First-principles data

[ωB97M-V/C-PCM//B3LYP-D4] oxidation of the Si–C bond in low-k OSG (modeled as a SiF3-CH3 cluster) by H2O2 in water, 3 extra explicit H2O, [etchant] = 1 M, multistep oxidation pathway (remark: this method missed its lab check; probably too high, as this functional overestimates saddles with a long O-O bond): Gibbs energy barrier at 25 °C (largest rise from the reactants or any minimum reached first) = 142.0 kJ/mol, log10 of the Eyring rate per bond in s⁻¹ (25 °C, 1 mol/L of etchant) = -12.1
[transition-state theory on CCSD(T)//PBE0-D3(BJ)] gas-phase reaction La(iBu)3 → LaH(iBu)2 + Me2C=CH2 (remark: not checked against measurements; the saddle lies below the separated products): log10 of the high-pressure rate constant in s⁻¹ (200 °C) = 5.6, log10 of the high-pressure rate constant in s⁻¹ (300 °C) = 7.1, log10 of the high-pressure rate constant in s⁻¹ (400 °C) = 8.1
[LAK on r2SCAN geometries] non-crystalline Ga-Zn oxide of metal composition Ga:Zn = 5:1, O atom (bonded to 3 Ga at 1.82 to 1.97 Å) (the lower in coupling of 2 such), quenched structure 1, no defects (remark: such values missed their lab check; a learned potential made the glass): quadrupole coupling C_Q of ¹⁷O = 5.75 MHz
[CCSD(T)//ωB97X-D3(BJ)] gaseous PO2, name: phosphorus dioxide (remark: not checked against measurements): vertical ionization energy = 11.42 eV, adiabatic ionization energy = 10.69 eV, vertical electron affinity = 3.05 eV, adiabatic electron affinity = 3.40 eV, anion vertical detachment energy = 3.65 eV